Calculated properties

- Mg4W3Mo3O16 [P3m1], compare: mixture: LDA against the same mixture relaxed again LDA energy relative to the mixture of competing phases -16 meV atom⁻¹
- Cu11CoIn4S16 [P-4m2], compare: mixture: LDA against the same mixture relaxed again LDA energy relative to the mixture of competing phases 32 meV atom⁻¹
- Hf4CN3 [R-3m], compare: mixture: LDA against the same mixture relaxed again LDA energy relative to the mixture of competing phases 13 meV atom⁻¹
- NaLi2Sn [Fm-3m], compare: mixture: LDA against the same mixture relaxed again LDA energy relative to the mixture of competing phases 30 meV atom⁻¹